MoScV<sub>4</sub> (F-43m) was studied in RPA@r²SCAN, where its ΔH<sub>f</sub> equals 0.12 eV/atom.

Mo2RhPt (P4/mmm) was studied in r²SCAN, where its ΔH<sub>f</sub> equals -0.26 eV/atom.

Within r²SCAN, D022 Pt<sub>3</sub>Ta (I4/mmm) is found to have a ΔH<sub>f</sub> of -0.76 eV/atom.

In<sub>2</sub>LaZn (P4/mmm) was studied in GGA-PBEsol, where its ΔH<sub>f</sub> equals -0.37 eV/atom.

TlPbGaH6 (P3m1) was studied in GGA-PBEsol, where its ΔH<sub>f</sub> equals 0.28 eV/atom.

ordered Mg<sub>0.25</sub>Hg<sub>0.25</sub>Zn<sub>0.5</sub>Se (P3m1) was studied in MACE-MPA-0+D3(BJ) (machine-learned potential), where its ΔH<sub>f</sub> equals -0.68 eV/atom.

Within r²SCAN, ZrTeHI (R3m) (remark: doubtful: it includes the strain energy of another functional's geometry) is found to have a ΔH<sub>f</sub> of -1.00 eV/atom.

BaBr<sub>2</sub>SrTe (P2/m) was studied in PBEsol+D3(BJ), where its ΔH<sub>f</sub> equals -2.14 eV/atom.

Within optB88-vdW, I<sub>6</sub>PoRb<sub>2</sub> (I4/m) is found to have a ΔH<sub>f</sub> of -1.20 eV/atom.

Within rSCAN, Ag<sub>2</sub>Au<sub>2</sub>Mg<sub>2</sub>ScZr (P-4m2) (remark: doubtful: it includes the strain energy of another functional's geometry) is found to have a ΔH<sub>f</sub> of -0.48 eV/atom.

Cu<sub>2</sub>InO<sub>16</sub>ScW<sub>4</sub> (C2) was studied in rMS-RPBEl (remark: doubtful: it includes the strain energy of another functional's geometry), where its ΔH<sub>f</sub> equals -1.76 eV/atom.

Within LDA, Al<sub>2</sub>O<sub>6</sub>W (P-31m) is found to have a ΔH<sub>f</sub> of -3.04 eV/atom.

MAX-phase InNZr<sub>2</sub> was studied in OFR2, where its ΔH<sub>f</sub> equals -1.25 eV/atom.

AlNbO<sub>4</sub> (I-4m2) was studied in GGA-PBEsol, where its ΔH<sub>f</sub> equals -2.83 eV/atom.

Within HSE, HfIn<sub>9</sub>Zr<sub>2</sub> (Fmmm) is found to have a ΔH<sub>f</sub> of -0.26 eV/atom.

Within GGA-PBEsol, BrCsI<sub>3</sub>PbRb (Imm2) is found to have a ΔH<sub>f</sub> of -1.35 eV/atom.

HfNbSe2Te2 (P-3m1) was studied in r²SCAN-L (remark: doubtful: it includes the strain energy of another functional's geometry), where its ΔH<sub>f</sub> equals -0.85 eV/atom.

Within RPA@r²SCAN, Cl<sub>4</sub>Ge (I-42m) is found to have a ΔH<sub>f</sub> of -1.07 eV/atom.

AuCu<sub>4</sub>La (F-43m) was studied in vdW-DF3-opt1, where its ΔH<sub>f</sub> equals -0.28 eV/atom.

Within WC, PbS<sub>6</sub>SeZn<sub>6</sub> (R3m) is found to have a ΔH<sub>f</sub> of -0.69 eV/atom.

Al<sub>7</sub>Pt (P2/m) was studied in HSE, where its ΔH<sub>f</sub> equals -0.28 eV/atom.

Within r²SCAN, ZnIn4Sb4S (R3m) is found to have a ΔH<sub>f</sub> of -0.28 eV/atom.

Mg<sub>2</sub>ScY<sub>3</sub> (P4/mmm) was studied in r²SCAN+rVV10 (remark: doubtful: it includes the strain energy of another functional's geometry), where its ΔH<sub>f</sub> equals -0.06 eV/atom.

Within SevenNet-0 (machine-learned potential), Ba<sub>3</sub>OZn (Pm-3m) is found to have a ΔH<sub>f</sub> of -1.13 eV/atom.

Ca<sub>2</sub>InPd (P4/mmm) was studied in r²SCAN, where its ΔH<sub>f</sub> equals -0.60 eV/atom.

Within r²SCAN, NaGaGeO4 (I-4) is found to have a ΔH<sub>f</sub> of -1.97 eV/atom.

Within HSE, InNi<sub>2</sub>Y (R-3m) is found to have a ΔH<sub>f</sub> of -0.43 eV/atom.

In<sub>2</sub>Mg (P-62m) was studied in LDA, where its ΔH<sub>f</sub> equals -0.05 eV/atom.

Within PBEsol+SOC, Al<sub>2</sub>S<sub>4</sub>Sr (I422) is found to have a ΔH<sub>f</sub> of -1.47 eV/atom.

Within PET-OMAD-S (machine-learned potential), SnZr<sub>3</sub> (P6<sub>3</sub>/mmc) is found to have a ΔH<sub>f</sub> of -0.43 eV/atom.

F<sub>6</sub>InNb (Fm-3m) was studied in vdW-DF, where its ΔH<sub>f</sub> equals -3.08 eV/atom.

Within GGA-PBEsol, Fe<sub>2</sub>NaO<sub>4</sub>Tl (C2) is found to have a ΔH<sub>f</sub> of -1.13 eV/atom.